{"formula": "amorphous HfO2 with 6.7 OH/nm²", "case": "inhibitor layer of (tert-butyl)(dimethylamino)dimethylsilane (bound by SiMe2(tBu)(NMe2) + H* → SiC6H15* + C2H7N), inhibitor coverage 0.8 nm⁻² (molecules), 1.19 nm² cell", "xc": "r²SCAN+rVV10", "remark": "one patch of a glass that a learned potential made; this layer may not form", "average Si-O distance in the surface bonds [Å]": 1.63, "mean net Bader charge of the largest adsorbed fragment per molecule [e]": 0.83, "shift in the slab cell's dipole moment on inhibitor coverage, relative to the uninhibited surface (positive end towards vacuum counted as positive) [e Å]": -0.02}